{"formula": "Na4CO4", "sg": "#121", "xc": "HSE06 hybrid DFT", "calculated band gap [eV]": 4.5}
{"formula": "TlAgSe", "sg": "#62", "xc": "HSE06 hybrid DFT", "calculated band gap [eV]": 1.1}
{"formula": "ThPtGe", "sg": "#216", "xc": "HSE06 hybrid DFT", "calculated band gap [eV]": 0.9}
{"formula": "chalcopyrite silver aluminum sulfide", "sg": "#122", "experiment": "band gap = 3.13 eV (chalcopyrite)", "xc": "HSE06 hybrid DFT", "calculated band gap [eV]": 3.1}